DFT results

| Crystal | Case | Theory | Remark | Lower bound on log10(r_uptake on Pt(111) / r_uptake on SiO2) at 150 °C | log10(uptake rate on Pt(111) / uptake rate on SiO2) at 150 °C, upper limit |
|---|---|---|---|---|---|
| pair of bare Pt(111) and, as its reference, amorphous SiO2 with 4.1 OH/nm² | initial uptake of (2,4-dimethylpentadienyl)(ethylcyclopentadienyl)ruthenium with no inhibitor, precursor pressure of 10 Pa | transition-state theory on r2SCAN+rVV10 (no better than guessing on published processes) | this method missed its lab check on sticking probabilities; first steps on ideal surfaces, not a film's selectivity; one patch of a glass that a learned potential made; the limits are for a further step that takes 1 s or no time; the slab has a lower form; this approach missed its lab check on selectivity; uptake on Pt(111) may be too high; uptake on SiO2 is rough | 0.0 | 7.8 |